DFT results

Compound, Symmetry, System, Method, Remark, Al–Zn nearest-neighbour bond length for charge +1 [Å]
ordered Mg0.25Zn0.75Se, #215, "point defect Al_i, alloy with an ordered atomic arrangement", DD-RSH-CAM, the guest may have taken a host atom's site, 2.44